Crystal	Symmetry	System	Method	Remark	Charge-state -1 relaxation volume, Fermi level pinned to the valence band edge [Å³]	V_rel (q = -1, EF = CBM) [Å³]	Change in formation energy per unit tensile biaxial strain in the (001) plane for charge state -1 with the Fermi level at the valence band maximum [meV/%]	Strain derivative of the defect formation energy under uniaxial tension along [100], charge state -1, Fermi level at the VBM [meV/%]
4H-SiC	P6₃mc	complex of a Mg dopant on a Si site and Si on the C site (Mg_Si–Si_C), lowest-energy configuration for each charge state	DD-r2SCAN	not checked against measurements	20.2	19.7	-687	-274